DFT results

Task: estimate the RPBE on rescaled r2SCAN geometries result for a free-standing [100] nanowire (d = 0.78 nm) of Co1 Si1 in P2₁3, #198 (Co₁₀Si₁₀ per period, 20 atoms in total) (remark: not checked against measurements).
Answer: excess energy over the bulk crystal (0 K) 0.686 eV/atom and excess energy per nominal surface area (0 K) 1.98 J/m²

Task: estimate the DFT (r2SCAN) result for a germanium self-interstitial in zinc-blende Si₀.₅Ge₀.₅ (ordered phase of the alloy, minimum-energy defect configuration at each q) (remark: not checked against measurements).
Answer: isotropic principal value of the elastic dipole (positive if it expands the crystal) (charge +2, Fermi level at the valence band top) 10.6 eV